We ran LDA on Zn₂Li₄SiGeS₈ [C2, no. 5] (remark: doubtful: it includes the strain energy of another functional's geometry) and found that its alloy formation enthalpy from the I4̄ parent compounds Li₂ZnSiS₄ and Li₂ZnGeS₄ is 0.545 meV atom⁻¹.